Computed values

| Compound | Case | Functional | Remark | ¹⁷O QCC (C_Q) [MHz] | Quadrupolar asymmetry parameter ηQ |
|---|---|---|---|---|---|
| InGaZnO4 in the amorphous phase | O atom (bonded to 2 In, 1 Ga and 1 Zn; 2.92 Å from the defect) at interstitial H (charge -1; as a hydroxyl; nearest metals Zn at 2.4 Å, Zn at 2.5 Å, In at 2.6 Å, Zn at 3.0 Å and Ga at 3.4 Å) | DFT (r2SCAN) | such values missed their lab check; a learned potential made the glass; metals trap two of the electrons, and in HSE06 such forms are almost never as stable as charge +1; the sign means little, as η is near 1 | 2.76 | 0.96 |